1. triclinic C24H42As2Cl2Pt [P-1]: r²SCAN+rVV10 bulk elastic modulus 12 GPa
2. tetragonal Sn5Sb4Se [I4/mmm]: r²SCAN+rVV10 DOS(E_F) 0.38 per eV per atom